Calculated properties

At the RPBE ΔSCF on r2SCAN+rVV10 geometries level, a Si atom (in C6H15NSi; bonded to 2 H and N, and to 3 W of the surface) of reacted SiH3(NiPr2) (split into C6H16NSi (on W) and H (on W)) on adsorbate-free W (110) facet (coverage 0.88 per nm²) (remark: its lab check passed, but had no case like this; other products may be lower) shows a Si 2p3/2 core-level binding energy relative to E<sub>F</sub> (calibrated against one experimental peak) of 100.41 eV.
According to ωB97M-V//r2SCAN+rVV10, the reaction O-H* + HfCp(NMe2)3 → O-Hf(C5H5)(NMe2)2* + HNMe2 (HfCp(NMe2)3 = (cyclopentadienyl)tris(dimethylamido)hafnium) at a full inhibitor layer of trimethoxy(propyl)silane (bound by Si(nPr)(OMe)3 + H* → SiC5H13O2* + CH4O; 2.8 per nm²), less one molecule per cell, on amorphous SiO<sub>2</sub> with 4.1 OH/nm² (1.45 nm² cell) (remark: not checked against measurements; from a constrained structure, not a true saddle; one patch of a glass that a learned potential made; the slab has a lower form; the top may be a constrained point on the way into the layer) has a transition-state energy referenced to the reactants at infinite separation of -0.17 eV and a ΔE<sub>TS</sub>, inhibited minus uninhibited surface, each at its best site of 1.54 eV.
According to CCSD(T)//ωB97X-D3(BJ), electron-impact cracking of Si(O)H<sub>2</sub> gas to SiH<sub>2</sub>⁺ + O + 2e⁻ (remark: not checked against measurements) has a minimum energy thermochemically required for the reaction at 0 K of 15.35 eV.
According to one-shot HSE06 on r2SCAN+rVV10 orbitals and geometries, an isolated slab with 5 metal-atom layers built from bulk P42/nmc HfO<sub>2</sub> in the (101) orientation (indexed on a 3.6 × 3.6 × 5.2 Å cell, at +3% biaxial strain, bare, held to its symmetry) (remark: not checked against measurements; keeps its phase only while its symmetry is held; the k-mesh can miss a band edge) has an E<sub>vac</sub> − E<sub>CBM</sub>(bulk) averaged over both faces of 1.79 eV.
At the a collision-limit estimate on r2SCAN-D4//PBE0-D3(BJ) with Lindemann falloff level, the gas-phase reaction RhH(PF3)4 → Rh(PF3)4 + H (remark: not checked against measurements) shows a log10 of the upper-bound first-order rate constant (s⁻¹) at 300 °C under 100 Pa of N<sub>2</sub> of -10.4.
At the LDA on r2SCAN+rVV10 geometries level, a free-standing (101) film of 6 cation layers cut from tetragonal (P42/nmc) HfO2 (indexed on a 3.6 × 3.6 × 5.2 Å cell, bare, doped with 1 Ti for Hf per 45 Å² cell, dopants in the outermost cation layer) (remark: the same calculation in r2SCAN+rVV10 missed its lab check; includes the doped film's leaving its phase) shows an energy change on moving Ti from the slab centre to this site (negative if favourable) of -0.496 eV per Ti.
At the rev-vdW-DF2//r2SCAN+rVV10 level, the reaction Zn(SCH3)2* → Zn vacancy + Zn(SCH3)2(g) at a top Zn atom (originally bonded to 4 F and 1 O) on fluorinated w-ZnO(10-10) (11.9 F/nm²) (1.34 nm² cell) (remark: not checked against measurements; the surface is metastable, as it has a lower form) shows an energy cost of releasing the etch product from the surface into the gas phase of 2.78 eV.
At the RPBE//r2SCAN+rVV10 level, H/Cu(110) with 8.4 H atoms nm⁻² adsorbed on the originally clean surface (0.72 nm² cell) (remark: r2SCAN+rVV10 missed its lab check on level shifts) shows a WF of 4.80 eV and a Δφ vs. the unmodified surface of 0.50 eV.
At the RPBE//rev-vdW-DF2 level, CHCHCHCHCC adsorbed on the Mo (111) facet (remark: the same calculation in rev-vdW-DF2 missed its lab check) shows an E<sub>form</sub> using CH<sub>4</sub> gas and H<sub>2</sub> gas as references of 6.84 eV.
At the ωB97M-V//ωB97X-D3(BJ) level, the gas-phase protolysis HfCl4 + CH3OH → Hf(CH3O)Cl3 + HCl (remark: this method missed its lab check on activation energies) shows a Δ‡H at 298 K (singlet PES, referenced to separated reactants) of -3.7 kJ mol⁻¹.
According to rev-vdW-DF2, HfF<sub>4</sub> on an otherwise clean Co(0001) surface (coverage 1.19 per nm², intact) has a min. d(Hf–Co), adsorbate Hf to surface Co of 2.94 Å.
At the harmonic transition-state theory on RPBE//rev-vdW-DF2 level, the reaction Al(Me-amd)(CH3)2* → Al(Me-amd)(CH3)* + CH3* on Al/Ni-terminated NiAl(110) (Me-amd: N,N'-dimethylacetamidinate) shows a log10 of the reverse reaction rate per site in s⁻¹ at unit coverages and 300 °C of 9.3 and a log10 of the reactive sticking coefficient at 300 °C of -13.7.
According to r2SCAN, an O atom (bonded to 1 In and 2 Ga; 2.65 Å from the defect) at an O vacancy (charge 0; the missing O was bonded to 2 In, 1 Ga and 1 Zn; nearest metals In at 1.8 Å, Zn at 1.9 Å, Ga at 2.2 Å, In at 2.7 Å and Zn at 3.2 Å) in InGaZnO<sub>4</sub> in the amorphous phase (remark: such values missed their lab check; a learned potential made the glass) has a ¹⁷O quadrupolar coupling constant C_Q of 5.95 MHz and an EFG tensor asymmetry of 0.69.
At the r2SCAN on r2SCAN+rVV10 geometries level, a surface N atom (bonded to 5 Ta, and to Hf of the adsorbate; 0.5 Å below the adsorbate-free surface's top heavy atom) beside intact adsorbed HfCl4 on distorted cubic TaN(100) without adsorbates (coverage 0.65 per nm²) (remark: the thin slab distorts; the surface is metastable, as it has a lower form) shows a ground-state partial charge on N from Bader analysis of -1.82 e and a Q<sub>Bader</sub> of N (final state, incl. core-hole charge) of -1.49 e.
According to RPBE on rescaled r2SCAN geometries, a free-standing 2.22 nm thick (111) film of Ir (Fm-3m) (10 atomic layers) has a DOS at E<sub>F</sub> of 1.18 states/(eV atom).
According to HSE06 ΔSCF on r2SCAN geometries, a metal with a share of the trapped electrons at an O vacancy holding one H (charge -1; with two electrons trapped on metals) in amorphous multicomponent oxide with In, Ga and Zn cations in a mole ratio of 4:2:3 (remark: not checked against measurements; a learned potential made the glass; most sites may ionize in a larger cell; most sites are probably less stable than at charge +1) has a dispersion (1 s.d.) of zinc 2p core-level shifts among the 4 such sites occupied by zinc of 0.23 eV.
At the r2SCAN level, Sc-doped monoclinic Hf<sub>0.5</sub>Zr<sub>0.5</sub>O<sub>2</sub> (P21/c) with Sc on 12.5% of cation sites and charge-compensating vacancies on 3.12% of O sites (stress-free, one quasi-random Hf14Zr14Sc4O62 cell) (remark: not checked against measurements) shows an energy relative to the polar orthorhombic Pca2_1 phase of -49.2 meV per formula unit.
At the DD-r2SCAN level, cobalt substituting for gallium (Co<sub>Ga</sub>) in α-gallium nitride (net spin 5 μB at charge +1 and 4 μB at charge 0) (remark: such values missed their lab check) shows a structural relaxation energy of the q = +1 state from the atomic positions of the q = 0 state of 0.40 eV, a Huang–Rhys factor S for relaxation in charge state +1 from the geometry of charge state 0 of 6.6, an effective mode energy in charge state +1, one-dimensional +1/0 configuration coordinate of 51 meV, a structural relaxation energy of the q = 0 state from the atomic positions of the q = +1 state of 0.42 eV, a Huang–Rhys factor S for relaxation in charge state 0 from the geometry of charge state +1 of 6.8 and an effective mode energy in charge state 0, one-dimensional +1/0 configuration coordinate of 53 meV.
At the HSE06-D3(BJ)//r2SCAN+rVV10 level, the etch step (*N)2SiF2 + CF4(g) → (*N)SiF3 + *N(CF3) (CF4 breaking the Si-N back bond; once the site has reacted with 1 HF) on amorphous Si<sub>3</sub>N<sub>4</sub> surface with 4.3 F/nm² and 4.3 NH/nm² (at the Si that starts bonded to F at 1.58, F at 1.58, N at 1.72 and N at 1.74 Å, whose 1.72 Å bond breaks, 1.16 nm² cell) (remark: not checked against measurements; its edge-sharing tetrahedra may be unusually reactive; one patch of a glass that a learned potential made; one site of one small amorphous model; the surface is metastable, as it has a lower form) shows a product energy relative to the separated reactants of -0.69 eV.
At the scalar-relativistic r2SCAN level, an isolated pair of neutral F and Zn atoms (lowest electronic state found, classical scattering by the repulsive part of the potential, F striking Zn at rest, by laboratory energy) (remark: not checked against measurements) shows a −(1/N)(dE/dx)_n at E = 129 eV of 110 eV Å², a −(1/N)(dE/dx)_n at E = 387 eV of 189 eV Å², a −(1/N)(dE/dx)_n at E = 1291 eV of 299 eV Å² and a −(1/N)(dE/dx)_n at E = 3872 eV of 413 eV Å².
According to r2SCAN+rVV10, the P21/c monoclinic phase of Hf<sub>0.5</sub>Zr<sub>0.5</sub>O<sub>2</sub> with La dopants on 6.25% of cation sites and Ta co-dopants on 6.25% (clamped to the polar phase's (001) plane at 0% biaxial strain, in its own lowest orientation, one quasi-random Hf14Zr14La2Ta2O64 cell) (remark: not checked against measurements) has an orientationally averaged static dielectric constant, clamped cell of 20.0, a strain-clamped static relative permittivity normal to the film, longest cell axis out of plane and unique twofold axis in plane of 16.5, a tr(ε<sub>∞</sub>)/3 of 4.81, a minimum principal static dielectric constant (clamped, constant strain) of 16.2, a middle eigenvalue of the static dielectric tensor at fixed strain of 21.5 and a highest principal static relative permittivity at constant strain of 22.3.
At the HISS level, O vacancy decorated with 2 H atoms near the amorphous SiO<sub>2</sub>/amorphous InGaZnO<sub>4</sub> interface (1.6 Å into the amorphous SiO2 from interface 1) (remark: one site in one model; includes a wider rearrangement of the stack; its depth differs with its charge; not checked against measurements) shows an E<sub>B</sub> (positive = exothermic binding) from 2 atomic H, same charge +2 on both sides of the reaction of 5.90 eV and a binding energy against dissociation into 2 free H atoms (positive = bound), at E<sub>F</sub> = E<sub>C</sub> of amorphous InGaZnO<sub>4</sub> of 5.90 eV.
At the r2SCAN on r2SCAN+rVV10 geometries level, the reaction Si-N + HF → Si-F + H-N of one molecule with one Si-N bond in H-containing amorphous SiBCN (8 at.% H, simulated as Si<sub>28</sub>B<sub>24</sub>N<sub>54</sub>C<sub>8</sub>H<sub>10</sub>) (at the bond with the lowest transition state found) (remark: barely checked against measurements; the glass is a bond-switching model; this glass's gap and easiest reactions may be those of defects; probably about 0.2 eV too low, to judge by coupled cluster on molecules; the molecule may have easier ways to react; the attacked bond doesn't fully break) shows a reaction barrier measured from the molecule's most stable state beside the bond of 0.17 eV.
According to r2SCAN, the intrinsic stacking fault on (111) in InP (F-43m) (under 3% tensile strain along the plane's normal, counting the work against that constant stress) has an excess volume per unit fault area, ΔV/A of 0.01 Å and a potential energy offset for electrons across the fault, cation-face side minus anion-face side of 0.023 eV.